First-principles data

wurtzite AlN:Zr with 6.25% cation-site substitution and 2.08% of cation sites vacant for charge compensation, (0001) growth plane, +1% biaxial strain, disorder represented by a single quasi-random Al44Zr3N48 supercell | r²SCAN (remark: the same calculation in r2SCAN+rVV10 missed its lab check) | electronic dielectric constant in the basal plane 4.46 | electronic dielectric constant along [0001] 4.66
wurtzite AlN with Mg on 12.5% of the cation sites and Zr on 12.5% of the cation sites, stress-free, one quasi-random Al36Mg6Zr6N48 cell | r2SCAN+rVV10 (remark: this method missed its lab check) | electronic dielectric constant in the basal plane 4.75 | electronic dielectric constant along [0001] 5.00
wurtzite Al0.67Sc0.33N with Ca on 4.17% of the cation sites and Ti on 4.17% of the cation sites, stress-free, one quasi-random Al28Sc16Ti2Ca2N48 cell | GGA-PBEsol (remark: the same calculation in r2SCAN+rVV10 missed its lab check) | electronic dielectric constant in the basal plane 5.65 | electronic dielectric constant along [0001] 6.00
wurtzite Al0.67Sc0.33N with O on 12.5% of the anion sites and compensating vacancies on 4.17% of the cation sites, stress-free, one quasi-random Al30Sc16N42O6 cell | GGA-PBEsol (remark: the same calculation in r2SCAN+rVV10 missed its lab check) | electronic dielectric constant in the basal plane 5.13 | electronic dielectric constant along [0001] 5.33
magnesium-doped wurtzite ZnO (16.7% of cation sites), (0001) growth plane, -1% biaxial strain, disorder represented by a single quasi-random Zn40Mg8O48 supercell | GGA-PBEsol (remark: the same calculation in r2SCAN+rVV10 missed its lab check) | electronic dielectric constant in the basal plane 4.54 | electronic dielectric constant along [0001] 4.66
wz-AlN:Ca,Zr with 16.7% Ca and 16.7% Zr as percentages of all cation sites, (0001) growth plane, 0% biaxial strain, disorder represented by a single quasi-random Al32Ca8Zr8N48 supercell | GGA-PBEsol (remark: the same calculation in r2SCAN+rVV10 missed its lab check) | electronic dielectric constant in the basal plane 5.60 | electronic dielectric constant along [0001] 5.81
wz-AlN:Zn,V with 4.17% Zn and 2.08% V as percentages of all cation sites, stress-free, Al45Zn2VN48 SQS supercell, one configuration | LDA (remark: the same calculation in r2SCAN+rVV10 missed its lab check) | electronic dielectric constant in the basal plane 4.75 | electronic dielectric constant along [0001] 5.07
wurtzite Al0.67Sc0.33N with Ca on 6.25% of the cation sites and compensating vacancies on 2.08% of the N sites, stress-free, Al29Sc16Ca3N47 SQS supercell, one configuration | HSE (remark: the same calculation in r2SCAN+rVV10 missed its lab check) | electronic dielectric constant in the basal plane 4.82 | electronic dielectric constant along [0001] 5.02
wz-AlN:Mg,Si with 8.33% Mg and 8.33% Si as percentages of all cation sites, (0001) growth plane, +1% biaxial strain, disorder represented by a single quasi-random Al40Mg4Si4N48 supercell | r2SCAN+rVV10 (remark: this method missed its lab check) | electronic dielectric constant in the basal plane 4.25 | electronic dielectric constant along [0001] 4.42
wurtzite AlN:Hf with 6.25% cation-site substitution and 2.08% of cation sites vacant for charge compensation, (0001) growth plane, -1% biaxial strain, disorder represented by a single quasi-random Al44Hf3N48 supercell | r²SCAN (remark: the same calculation in r2SCAN+rVV10 missed its lab check) | electronic dielectric constant in the basal plane 4.36 | electronic dielectric constant along [0001] 4.58
wurtzite AlN with Ca on 8.33% of the cation sites and V on 4.17% of the cation sites, stress-free, one quasi-random Al42Ca4V2N48 cell | GGA-PBEsol (remark: the same calculation in r2SCAN+rVV10 missed its lab check) | electronic dielectric constant in the basal plane 5.05 | electronic dielectric constant along [0001] 5.33
wurtzite Al0.67Sc0.33N with Hf on 12.5% of the cation sites and compensating vacancies on 4.17% of the cation sites, stress-free, one quasi-random Al24Sc16Hf6N48 cell | LDA (remark: the same calculation in r2SCAN+rVV10 missed its lab check) | electronic dielectric constant in the basal plane 5.86 | electronic dielectric constant along [0001] 6.42